Calculated properties

monoclinic HfO2 (P21/c), Nb on Hf's site next to interstitial F, charge -1, spin 1/2, about C1 symmetry, nucleus: Hf with 7 O at 2.05 to 2.26 Å, 3.42 Å from the atom with the most spin; hybrid DFT (HSE06) (remark: hardly checked against measurements for such a metal; the isotropic part lacks core polarization); principal ¹⁷⁷Hf hyperfine value (smallest in size) 7.74 MHz; principal ¹⁷⁷Hf hyperfine value (middle in size) 8.45 MHz; principal ¹⁷⁷Hf hyperfine value (largest in size) 9.96 MHz
α-quartz O2Si, complex of oxygen-site sulfur and silicon-site hafnium (S_O–Hf_Si), charge +1, spin 1/2, about C1 symmetry, nucleus: Hf with 5 O at 1.89 to 2.54 Å and 1 S at 2.74 Å, part of the defect, 2.74 Å from the atom with the most spin; hybrid DFT (HSE06) (remark: the isotropic part lacks core polarization); principal ¹⁷⁷Hf hyperfine value (smallest in size) -15.8 MHz; principal ¹⁷⁷Hf hyperfine value (middle in size) -15.8 MHz; principal ¹⁷⁷Hf hyperfine value (largest in size) -17.0 MHz
HfO4Zr (Pc, No. 7), complex of a hydrogen interstitial and hafnium-site gallium (H_i–Ga_Hf), polar orthorhombic phase, Hf and Zr in alternate (001) planes, charge +1, spin 1/2, about C1 symmetry, nucleus: Hf with 7 O at 2.09 to 2.29 Å, 3.49 Å from the atom with the most spin; hybrid DFT (HSE06) (remark: a lower, rearranged state exists; the isotropic part lacks core polarization); principal ¹⁷⁷Hf hyperfine value (smallest in size) -11.2 MHz; principal ¹⁷⁷Hf hyperfine value (middle in size) -11.7 MHz; principal ¹⁷⁷Hf hyperfine value (largest in size) -12.5 MHz
HfSiO4 (I41/amd), Ge on Hf's site, charge +1, spin 1/2, about C1 symmetry, nucleus: Hf with 8 O at 2.06 to 2.37 Å, 2.16 Å from the atom with the most spin; hybrid DFT (HSE06) (remark: the isotropic part lacks core polarization); principal ¹⁷⁷Hf hyperfine value (smallest in size) -15.5 MHz; principal ¹⁷⁷Hf hyperfine value (middle in size) -16.6 MHz; principal ¹⁷⁷Hf hyperfine value (largest in size) -17.4 MHz